Computed values

DFT (PBE) gives ordered LiTa0.5Nb0.5O3 (No. 148) ((0001) biaxial strain, ε = +1%) a direction-averaged hole mass m_h (harmonic mean) of 1.814 m₀.
DFT (PBEsol) predicts that ordered W0.5Mo0.5O3 (No. 4) (+1.5% [010] uniaxial strain) has an average volume per atom of 13.8 A^3/atom.
DFT (PBEsol) predicts that cubic CaSnO3 (at 10 GPa) has a calculated lowest direct bandgap of 3.488 eV.
DFT (PBEsol) gives ordered Cd0.5Hg0.5Se (No. 115) a C44 of 21.89 GPa, a Poisson's ratio (Voigt–Reuss–Hill average) of 0.370, a longitudinal acoustic velocity (polycrystalline average) of 3.234 km/s, an isotropic aggregate V_S of 1.467 km/s and an elastic-constant Debye temperature T_D of 161.0 K.
LAK predicts that ordered In0.75Al0.25P (No. 24) (remark: doubtful: it includes the strain energy of another functional's geometry) has an E_f of -0.52 eV atom⁻¹.
Experimentally, Ni (Fm-3m) has a bulk modulus of 177.3 GPa (fcc). DFT (PBEsol) gives fcc Ni a bulk modulus B_0 of 228 GPa.
As measured, unstrained GeO2 (rutile, P42/mnm) has a band gap of 4.6 eV. mBJ gives rutile GeO2 (P42/mnm) (+2% uniaxial strain along [100]) a calculated bandgap energy of 3.50 eV.
GFN1-xTB (tight binding) predicts that ordered Sn0.125Ge0.875 (No. 25) ((001) biaxial strain, ε = -1.6%) has an average volume per atom of 24.8 A^3/atom.